According to r²SCAN, rhombohedral LiTaO3 [No. 161] (LiNbO3-type structure, in hydrostatic tension) has a shortest Li–O bond length at peak stress among bonds present in the unstrained crystal of 2.15 angstrom, a maximum Li–O bond length at peak stress (bonds as defined in the unstrained crystal) of 2.50 angstrom, a shortest Ta–O bond length at peak stress among bonds present in the unstrained crystal of 1.91 angstrom and a maximum Ta–O bond length at peak stress (bonds as defined in the unstrained crystal) of 2.15 angstrom.